Calculated properties

Na2ICl (R-3m) by r²SCAN+rVV10 → absolute value of eQV_zz/h at the iodine nucleus 156 MHz, I NQR frequency ν_NQR (highest line) 46.9 MHz, EFG Vzz (Cl) -2.48 ×10²¹ V/m², quadrupole asymmetry parameter for chlorine 0.00, absolute value of eQV_zz/h at the chlorine nucleus 4.90 MHz, Cl NQR frequency ν_NQR (highest line) 2.45 MHz
Hf2ZrInN (P4/mmm, #123) by r2SCAN meta-GGA → absolute value of eQV_zz/h at the zirconium nucleus 39.0 MHz, Zr NQR frequency ν_NQR (highest line) 11.7 MHz, EFG Vzz (In) 3.54 ×10²¹ V/m², quadrupole asymmetry parameter for indium 0.00, absolute value of eQV_zz/h at the indium nucleus 66.1 MHz, In NQR frequency ν_NQR (highest line) 11.0 MHz